Calculated properties

Q: What does PET-MAD-S 1.6 (machine-learned potential) give for Li4RaSb2 (R-3m)?
A: The bulk modulus is 28 GPa.

Q: What does PBEsol give for RuRhMoW (Pmmm)?
A: The bulk modulus is 314 GPa.

Task: estimate the PET-OMAD-S+D3(BJ) (machine-learned potential) result for CdSbBr (P2_1/m) (remark: doubtful: this method may have relaxed the cell to another structure than the given one).
Answer: bulk modulus 28 GPa

Q: What does PET-MAD-S 1.6+D3(BJ) (machine-learned potential) give for Zn5MgO6 (P31m)?
A: The bulk modulus is 146 GPa.

Task: estimate the SevenNet-0 (machine-learned potential) result for Mg3CaSr2 (P4/mmm).
Answer: bulk modulus 20 GPa

Task: estimate the MACE-MPA-0 (machine-learned potential) result for LaBa3C4 (I4/mmm) (remark: doubtful: it relaxed to a cell whose proportions differ from the given one's by over 8%).
Answer: bulk modulus 43 GPa

Q: What does PBEsol give for AgLi4I5 (R3m)?
A: The bulk modulus is 18 GPa.

Task: estimate the HSEsol result for PdCuSr2Cl8 (Fmmm) (remark: not the ground state).
Answer: bulk modulus 41 GPa

Q: What does SevenNet-l3i5 (machine-learned potential) give for ZnPtBa (P6_3/mmc)?
A: The bulk modulus is 54 GPa.

Q: What does r2SCAN give for RuTa3 (P4/mmm)?
A: The bulk modulus is 240 GPa.

Task: estimate the PET-OMat-S (machine-learned potential) result for CoIr5 (P4/mmm).
Answer: bulk modulus 300 GPa

Task: estimate the PET-OMat-S (machine-learned potential) result for ZnCuAuZr (F-43m).
Answer: bulk modulus 126 GPa

Q: What does SevenNet-0 (machine-learned potential) give for Zr3Hf2AlC2 (P3m1)?
A: The bulk modulus is 119 GPa.

Q: What does r2SCAN give for Sc3SiC (Pm-3m)?
A: The bulk modulus is 114 GPa.

Task: estimate the SevenNet-l3i5 (machine-learned potential) result for Fe4Cs2Se3S (Amm2).
Answer: bulk modulus 46 GPa

Q: What does r2SCAN give for ZrPt3Si2 (P6/mmm)?
A: The bulk modulus is 207 GPa.